- HfZrO4 [Pc], Cu on Hf's site, polar orthorhombic phase, Hf and Zr in alternate (001) planes, charge -1, spin 1, about C1 symmetry, nucleus: O with 2 Zr at 2.07 to 2.17 Å and 1 Hf at 2.15 Å, 2.44 Å from the atom with the most spin: r2SCAN on HSE06 geometries quadrupole coupling eQVzz/h of ¹⁷O -1.73 MHz, net spin on the atom (in its Voronoi cell) 0.055 electrons